Computed values

We ran r²SCAN on HSE06 geometries on B on Ga's site next to Mn on Ga's site in wurtzite GaN (P63mc) (charge 0, spin 2, about C1 symmetry, nucleus: Mn with 4 N at 1.98 to 2.00 Å, part of the defect and with the most spin) (remark: transition-metal guests' couplings missed their lab check; the orbital term is left out, and may be large) and found that its ⁵⁵Mn isotropic hyperfine coupling constant is -68.2 MHz and its dipolar part T of the ⁵⁵Mn hyperfine interaction (A∥ = a_iso + 2T) is 16.0 MHz.